Simulation summary

Calculations on Co(SCN)2 in C2/m with r2SCAN+rVV10 (remark: without LO-TO splitting) yield a maximum zone-center phonon frequency (no LO-TO splitting) of 2199 cm^-1. Calculations on tetragonal SrCaLaBiO6 in P-4n2 with r²SCAN (remark: has imaginary modes; without LO-TO splitting) yield a maximum zone-center phonon frequency (no LO-TO splitting) of 692 cm^-1. With r²SCAN, we obtain for orthorhombic BiMg2IrO8 in Cmmm (remark: without LO-TO splitting) a maximum zone-center phonon frequency (no LO-TO splitting) of 777 cm^-1. Calculations on hexagonal La3(SeO3)4F in P63mc with r²SCAN (remark: has imaginary modes; without LO-TO splitting) yield a maximum zone-center phonon frequency (no LO-TO splitting) of 857 cm^-1. Calculations on triclinic SrMo3(BO3)4 in P1 with r2SCAN+U (remark: without LO-TO splitting) yield a maximum zone-center phonon frequency (no LO-TO splitting) of 1371 cm^-1. Calculations on CuIrAsO6 in P-31c with r²SCAN (remark: has imaginary modes; without LO-TO splitting) yield a maximum zone-center phonon frequency (no LO-TO splitting) of 668 cm^-1. Calculations on Ac4O2S3F2 in P-3m1 with r²SCAN (remark: without LO-TO splitting) yield a maximum zone-center phonon frequency (no LO-TO splitting) of 460 cm^-1. With r2SCAN+U, we obtain for orthorhombic LiLa4CoO8 in Cmmm (remark: without LO-TO splitting) a maximum zone-center phonon frequency (no LO-TO splitting) of 716 cm^-1. With r2SCAN+U+rVV10, we obtain for triclinic CoSb2S2O4F12 in P-1 (remark: without LO-TO splitting) a maximum zone-center phonon frequency (no LO-TO splitting) of 1319 cm^-1. Calculations on Pb5Zr2Ti3O15 in Pmm2 with r²SCAN (remark: without LO-TO splitting) yield a maximum zone-center phonon frequency (no LO-TO splitting) of 736 cm^-1. Calculations on tetragonal CaLa2S2F4 in I4/mmm with r²SCAN (remark: without LO-TO splitting) yield a maximum zone-center phonon frequency (no LO-TO splitting) of 401 cm^-1. With r²SCAN, we obtain for AgMg(CO3)2 in P-1 (remark: without LO-TO splitting) a maximum zone-center phonon frequency (no LO-TO splitting) of 1515 cm^-1. Calculations on tetragonal Ba2InO3Cl in P4/nmm with r²SCAN (remark: without LO-TO splitting) yield a maximum zone-center phonon frequency (no LO-TO splitting) of 575 cm^-1. Calculations on triclinic CuCoV4O12 in P1 with r2SCAN+U (remark: without LO-TO splitting) yield a maximum zone-center phonon frequency (no LO-TO splitting) of 963 cm^-1. With r²SCAN, we obtain for tetragonal Pb3Ti2O7 in I4/mmm (remark: has imaginary modes; without LO-TO splitting) a maximum zone-center phonon frequency (no LO-TO splitting) of 630 cm^-1. Calculations on triclinic AgPdF6 in P-1 with r²SCAN (remark: without LO-TO splitting) yield a maximum zone-center phonon frequency (no LO-TO splitting) of 622 cm^-1. With r²SCAN, we obtain for orthorhombic Rb2LiPO4 in Cmc21 (remark: without LO-TO splitting) a maximum zone-center phonon frequency (no LO-TO splitting) of 1067 cm^-1. Calculations on TlBi2Cl7 in P-1 with r2SCAN+rVV10 (remark: without LO-TO splitting) yield a maximum zone-center phonon frequency (no LO-TO splitting) of 280 cm^-1. With r2SCAN+rVV10, we obtain for monoclinic BaAsS2 in P21/c (remark: has imaginary modes; without LO-TO splitting) a maximum zone-center phonon frequency (no LO-TO splitting) of 376 cm^-1. Calculations on rhombohedral Th3N4 in R-3m with r²SCAN (remark: without LO-TO splitting) yield a maximum zone-center phonon frequency (no LO-TO splitting) of 542 cm^-1. With r²SCAN, we obtain for monoclinic Li6Gd(BO3)3 in P21/c (remark: without LO-TO splitting) a maximum zone-center phonon frequency (no LO-TO splitting) of 1422 cm^-1. With r2SCAN+rVV10, we obtain for orthorhombic CsBi2CuS4 in Cmc21 (remark: without LO-TO splitting) a maximum zone-center phonon frequency (no LO-TO splitting) of 306 cm^-1. With r²SCAN, we obtain for HfRuSi in P-62m (remark: has imaginary modes; without LO-TO splitting) a maximum zone-center phonon frequency (no LO-TO splitting) of 403 cm^-1. With r²SCAN, we obtain for monoclinic SrPtGeO5 in C2/c (remark: has imaginary modes; without LO-TO splitting) a maximum zone-center phonon frequency (no LO-TO splitting) of 786 cm^-1.